First-principles data

Formula, Space group, Case, Method, Remark, "Em(ΔV/V0 = -1.5%, hydrostatic strain) [eV]", "Em(ΔV/V0 = +1.5%, hydrostatic strain) [eV]", Em at -2% biaxial (001) in-plane strain [eV], Em at +2% biaxial (001) in-plane strain [eV], "Migration energy at -1% strain under uniaxial stress along [100], most favorable orientation [eV]", "Migration energy at +1% strain under uniaxial stress along [100], most favorable orientation [eV]"
rutile GeO2, P42/mnm, "V migration by the interstitial mechanism, path: the lowest for long-range travel along one line, charge +2", r²SCAN, the supercell may bias an open shell's anisotropy; not checked against measurements, 1.418, 1.321, 1.477, 1.340, 1.458, 1.436